{"compound": "amorphous InGaZnO4 of low density (5.24 g/cm³)", "system": "Zn atom (neighbours O at 1.87 and 1.91 Å; nearest metal In at 2.91 Å; 1.84 Å from the defect) at an O vacancy holding one H (charge 0; as H on metal; the missing O was bonded to 1 In and 2 Zn; nearest metals Zn at 1.8 Å, In at 1.9 Å, Zn at 2.1 Å, Zn at 2.5 Å and Zn at 3.2 Å)", "method": "r2SCAN meta-GGA", "remark": "a learned potential made the glass; this form is never the stable one in HSE06", "s-projected atomic spin population (PAW sphere) [electrons]": 0.044, "np↑ − np↓ within the atomic PAW sphere [electrons]": 0.046, "d contribution to the atomic spin moment inside the PAW sphere [electrons]": 0.010}